formula	space group	method	remark	highest optical phonon frequency at Γ [cm-1]
K3As4OBr2Cl4F7	P1	DFT-HSE06	without LO-TO splitting	788
CaAlB3O7	Pc	DFT-r2SCAN	without LO-TO splitting	1198
La9Al5S21	R3	DFT-r2SCAN	without LO-TO splitting	487
La3N2F3	C2/m	r²SCANh	without LO-TO splitting	622